## shcherbinaite (vanadium pentoxide), applied [010]–[100] shear of +1.5%
HSE06+BSE results
E_b (lowest direct exciton): 1.208 eV
energy of the first bright exciton: 2.983 eV